DFT results

DFT (r2SCAN) run on NiWN2 (space group P63/mmc), (10-14) surface finished: surface formation energy = 2.32 J/m²
r2SCAN+rVV10 run on SnGe6 (space group R-3), (10-11) surface finished: surface formation energy = 1.17 J/m²
DFT (r2SCAN) run on PtAl₃ (space group Cmcm, no. 63), (150) face (remark: perhaps lowered by a distortion) finished: surface formation energy = 1.30 J/m²
DFT (r2SCAN) run on D022 TaAl₃ (space group I4/mmm, no. 139), (110) face finished: surface formation energy = 2.02 J/m²
r2SCAN+rVV10 run on Li₃B₁₃N₁₃ (space group Pm, no. 6), (101) face finished: surface formation energy = 0.39 J/m²
r2SCAN+rVV10 run on Zn2PtO4 (space group Cm), (110) surface (remark: may be polar) finished: surface formation energy = 1.60 J/m²
DFT (r2SCAN) run on La₁₅CuO₂₄ (space group I4/m, no. 87), (101) face (remark: may be polar) finished: surface formation energy = 1.01 J/m²
r2SCAN+rVV10 run on RhBi₄ (space group Fddd, no. 70), (011) face finished: surface formation energy = 0.47 J/m²
DFT (r2SCAN) run on Y₈Al₃AsO₁₉ (space group P2₁, no. 4), (001) face finished: surface formation energy = 1.23 J/m²
r2SCAN+U run on Y5V2O12 (space group P-1), (100) surface finished: surface formation energy = 1.24 J/m²
DFT (r2SCAN) run on BaIr2O6 (space group P-31m), (2-1-12) surface (remark: perhaps lowered by a distortion) finished: surface formation energy = 0.88 J/m²
DFT (r2SCAN) run on (NH₄)₃RbSn₄Cl₈F₄ (space group P1, no. 1), (011) face finished: surface formation energy = 0.14 J/m²
r2SCAN+rVV10 run on V₃Ru₈Al₃Sn₂ (space group Pm3̄m, no. 221), (110) face finished: surface formation energy = 2.60 J/m²
DFT (r2SCAN) run on YAlO₃ (space group Pnma, no. 62), (001) face finished: surface formation energy = 1.81 J/m²
DFT (r2SCAN) run on Zn₂OSe (space group I4̄2d, no. 122), (102) face finished: surface formation energy = 0.54 J/m²
r2SCAN+rVV10 run on LiMgMnIn₁₂Ga₂As₁₆ (space group Fmm2, no. 42), (131) face finished: surface formation energy = 0.84 J/m²
DFT (r2SCAN) run on 4H-ZnS (space group P63mc), (10-10) surface finished: surface formation energy = 0.64 J/m²
DFT (r2SCAN) run on Sc₂Co₃Al₉ (space group C2/c, no. 15), (311̄) face, treated as non-magnetic finished: surface formation energy = 1.70 J/m²
DFT (r2SCAN) run on Ni₂Cu₁₀AgAu₁₁ (space group P4/mmm, no. 123), (001) face, treated as non-magnetic finished: surface formation energy = 0.93 J/m²
DFT (r2SCAN) run on Fe₂Al (space group P3̄m1, no. 164), (112̄0) face finished: surface formation energy = 2.25 J/m²
DFT (r2SCAN) run on Ca2Ni3 (space group R-3m), (0001) surface finished: surface formation energy = 0.40 J/m²
DFT (r2SCAN) run on Ba₃Sc₂Te₂O₁₂ (space group Pn3̄m, no. 224), (100) face (remark: may be polar) finished: surface formation energy = 1.22 J/m²
DFT (r2SCAN) run on MgPdSe (space group F-43m), (331) surface (remark: perhaps lowered by a distortion) finished: surface formation energy = 0.46 J/m²
DFT (r2SCAN) run on Zn₃Al₃O₈ (space group R3̄m, no. 166), (022̄1) face finished: surface formation energy = 1.58 J/m²